Simulation summary

- clean molybdenum (110) surface, tetrakis(dimethylamido)hafnium adsorbed on a full inhibitor layer of butylphosphonic acid (bound by BuPO3H2 → PC4H10O3* + ½ H2; 5.9 per nm²), less one molecule per cell,, supercell area 1.54 nm², p_gas = 10 Pa: transition-state theory on r2SCAN+rVV10 (remark: not checked against measurements; the reference layer relaxed to a lower form; with estimated vibrations) log10 of the equilibrium fractional coverage by the intact molecule, ignoring reactions (250 °C) -10.0
- a-SiO2 with an OH site density of 4.1 sites/nm², bis(ethylcyclopentadienyl)ruthenium adsorbed on a full inhibitor layer of acetic acid (bound by AcOH + OH* → C2H3O2* + H2O; 3.4 per nm²), less one molecule per cell,, supercell area 1.45 nm², p_gas = 10 Pa: transition-state theory on HSE06-D3(BJ)//r2SCAN+rVV10 (remark: not checked against measurements; one patch of a glass that a learned potential made; the slab has a lower form; with estimated vibrations) log10 of the equilibrium fractional coverage by the intact molecule, ignoring reactions (250 °C) -7.1
- a-HfO2 with an OH site density of 6.7 sites/nm², MoCl5 adsorbed on a full inhibitor layer of (dimethylamino)trimethylsilane (bound by SiMe3(NMe2) + H* → SiC3H9* + C2H7N; 2.5 per nm²), less one molecule per cell,, supercell area 1.19 nm², p_gas = 10 Pa: transition-state theory on optB88-vdW//r2SCAN+rVV10 (remark: not checked against measurements; one patch of a glass that a learned potential made; with estimated vibrations) log10 of the equilibrium fractional coverage by the intact molecule, ignoring reactions (400 °C) -0.2
- bare TiN(100), tricarbonyl(1,3-cyclohexadiene)ruthenium adsorbed on a full inhibitor layer of pyridine (bound by pyridine → C5H4N* + ½ H2; 4.5 per nm²), less one molecule per cell,, 1.78 nm² cell, gas at 10 Pa: transition-state theory on optB88-vdW//r2SCAN+rVV10 (remark: not checked against measurements; with estimated vibrations) log10 of the equilibrium fractional coverage by the intact molecule, ignoring reactions (250 °C) -8.5
- a-Al2O3 with an OH site density of 7.2 sites/nm², tris(dimethylamino)(methyl)silane adsorbed, supercell area 1.11 nm², p_gas = 10 Pa: transition-state theory on optB88-vdW//r2SCAN+rVV10 (remark: not checked against measurements; one patch of a glass that a learned potential made; the slab has a lower form) log10 of the equilibrium fractional coverage by the intact molecule, ignoring reactions (250 °C) -6.4
- clean ruthenium (0001) surface, HfCl4 adsorbed on a full inhibitor layer of 1-hexyne (bound by BuCCH → C6H9* + ½ H2; 6.3 per nm²), less one molecule per cell,, supercell area 1.57 nm², p_gas = 10 Pa: transition-state theory on optB88-vdW//r2SCAN+rVV10 (remark: not checked against measurements; with estimated vibrations) log10 of the equilibrium fractional coverage by the intact molecule, ignoring reactions (250 °C) -8.7
- W(110) with a (2×1) array of threefold-coordinated O adatoms at a coverage of 0.5 ML, (cyclopentadienyl)tris(dimethylamido)hafnium adsorbed, supercell area 1.13 nm², p_gas = 10 Pa: transition-state theory on optB88-vdW//r2SCAN+rVV10 (remark: not checked against measurements; crowded by its periodic images) log10 of the equilibrium fractional coverage by the intact molecule, ignoring reactions (250 °C) -4.9
- Cu2O(100) with 5.6 bridging OH per 100 Å² (model for the native oxide on copper), tricarbonyl(trimethylenemethane)ruthenium adsorbed on a full inhibitor layer of butylphosphonic acid (bound by BuPO3H2 + OH* → PC4H10O3* + H2O; 5.6 per nm²), supercell area 1.43 nm², p_gas = 10 Pa: transition-state theory on optB88-vdW//r2SCAN+rVV10 (remark: not checked against measurements; with estimated vibrations) log10 of the equilibrium fractional coverage by the intact molecule, ignoring reactions (250 °C) -9.7
- amorphous WO3 with 4.1 × 10¹⁴ OH/cm² (model of W native oxide), dichlorobis(cyclopentadienyl)hafnium adsorbed, supercell area 1.46 nm², p_gas = 10 Pa: transition-state theory on ωB97M-V//r2SCAN+rVV10 (remark: not checked against measurements; one patch of a glass that a learned potential made) log10 of the equilibrium fractional coverage by the intact molecule, ignoring reactions (250 °C) -4.6
- amorphous Si3N4 with 4.3 NH2 and 4.3 NH per nm², MoCl5 adsorbed on a full inhibitor layer of dichlorodimethylsilane (bound by SiMe2Cl2 + H* → SiC2H6Cl* + HCl; 2.6 per nm²), less one molecule per cell,, 1.16 nm² cell, gas at 10 Pa: transition-state theory on rev-vdW-DF2//r2SCAN+rVV10 (remark: not checked against measurements; one patch of a glass that a learned potential made; the slab has a lower form; with estimated vibrations) log10 of the equilibrium fractional coverage by the intact molecule, ignoring reactions (400 °C) -7.2
- clean copper (111) surface, tetrakis(tert-butoxo)hafnium adsorbed on a full inhibitor layer of butylphosphonic acid (bound by BuPO3H2 → PC4H10O3* + ½ H2; 5.4 per nm²), supercell area 1.48 nm², p_gas = 10 Pa: transition-state theory on rev-vdW-DF2//r2SCAN+rVV10 (remark: not checked against measurements; with estimated vibrations) log10 of the equilibrium fractional coverage by the intact molecule, ignoring reactions (250 °C) -12.9
- hydroxylated (-111) surface of monoclinic ZrO2, with 4.5 bridging OH groups per nm², tricarbonyl(trimethylenemethane)ruthenium adsorbed on a full inhibitor layer of butanal (bound by butanal + H* → C4H9O*; 3.0 per nm²), supercell area 1.33 nm², p_gas = 10 Pa: transition-state theory on HSE06-D3(BJ)//r2SCAN+rVV10 (remark: not checked against measurements; with estimated vibrations) log10 of the equilibrium fractional coverage by the intact molecule, ignoring reactions (250 °C) -8.5
- w-CoO(0001) with a bridging OH density of 5.7 × 10¹⁴ cm⁻² (Co native oxide model), MoOF4 adsorbed, supercell area 1.40 nm², p_gas = 10 Pa: transition-state theory on rev-vdW-DF2//r2SCAN+rVV10 (remark: not checked against measurements; includes a rearrangement of the surface; this method nearly closes the oxide's gap) log10 of the equilibrium fractional coverage by the intact molecule, ignoring reactions (250 °C) 0.0